Computed values

C–H activation step C5H6(a) → C5H5(a) + H(a) on platinum (111) / rev-vdW-DF2 / TS C···H distance (bond cleavage) 1.65 angstrom / ν‡ (magnitude of the imaginary frequency, fixed slab) 715 1/cm / net Bader charge on the adsorbate in the activated complex 0.21 e / zero-point energy correction to the forward activation energy -0.19 eV
amorphous In-Ga-Zn oxide (In:Ga:Zn = 2:1:3), O atom (neighbours Zn at 1.91 Å (which has 4 O), In at 2.06 Å (5 O), In at 2.14 Å (4 O); 3.15 Å from the defect) at an O vacancy (charge 0; the missing O was bonded to 1 In and 3 Zn; nearest metals In at 1.4 Å, Zn at 1.9 Å, Zn at 2.0 Å, Zn at 2.2 Å and Zn at 3.2 Å) / HSE06 on r2SCAN geometries (remark: such values missed their lab check; a learned potential made the glass) / oxygen-17 quadrupolar coupling C_Q 5.11 MHz / quadrupolar asymmetry parameter ηQ 0.40
aqueous [Ta(C2H4O2)(OH)4]⁻, octahedral, singlet, ligand bound by 2 alcohol O; ligand, in any protonation state: ethylene glycol / ωB97M-V/SMD//B3LYP-D4 with 12 explicit outer waters / total intrinsic atomic orbital (IAO) charge on the outer waters -0.33 e
gaseous Pt(CO)3, name: tricarbonylplatinum / G0W0@ωB97X-D3(BJ)//ωB97X-D3(BJ) (remark: not checked against measurements) / binding energy of occupied level 7 counted down from the HOMO, degenerate levels counted once 19.3 eV / binding energy of occupied level 8 counted down from the HOMO, degenerate levels counted once 19.6 eV / binding energy of occupied level 9 counted down from the HOMO, degenerate levels counted once 35.3 eV
reaction Si2H6* + Cl* → SiH3SiH2* + HCl* on Ni/Si-terminated NiSi(010) (axes b < a < c) / rev-vdW-DF2 (remark: not checked against measurements; an adsorbate has partly split) / ΔrE for separately adsorbed species 0.94 eV
Mo [#229], pair of substitutional silicon (replacing molybdenum) and interstitial carbon atoms, 108-site supercell, pair distance 2.40 Å, no shared host neighbors, C coordinated to 5 Mo / RPBE on rescaled r2SCAN geometries (remark: not checked against measurements; the interaction reaches far, so further shells and periodic images may matter) / E_bind (> 0 attractive, < 0 repulsive) -0.695 eV
bare Si(111), with adatoms and rest atoms (2×2), O atom (bonded to H and C; donating an H bond to O) of intact adsorbed acetylacetone (enol), coverage 0.65 per nm² / PBEsol ΔSCF on r2SCAN+rVV10 geometries (remark: not checked against measurements; the real surface's full reconstruction is left out; at best metastable, as a reacted form is lower) / ΔEB(O 1s) relative to O bonded to H and C in the free Hacac molecule -1.84 eV
bare α-Al2O3(0001), reaction Ta(NMe2)5 → Ta(NMe2)4* + NMe2* (dissociative adsorption), calculated in a cell of 1.37 square nanometers / HSE06-D3(BJ)//r2SCAN+rVV10 (remark: r2SCAN+rVV10 missed its lab check on barriers) / activation energy from the adsorbed state 0.39 eV / E(TS) − E(separated reactants) -2.69 eV / reverse barrier 1.81 eV / effective activation barrier E_eff (maximum height of any state above any preceding state) 0.39 eV